Crystal	System	Method	Remark	Result
tetragonal (P42/nmc) ZrO2 with Sc on 6.25% of the cation sites and Mo on 3.12% of the cation sites	stress-free, one quasi-random Zr29Sc2MoO64 cell	DFT (LDA)	not checked against measurements	calculated band gap (counting any defect levels) 2.35 eV
polar orthorhombic (Pca21) Hf0.5Zr0.5O2 with Sn on 6.25% of the cation sites and uncompensated vacancies on 1.56% of the O sites	stress-free, one quasi-random Hf15Zr15Sn2O63 cell, uniform polarization reversal through the tetragonal structure	HSE06 on r2SCAN+rVV10 geometries	-	calculated band gap (at the transition state) 3.94 eV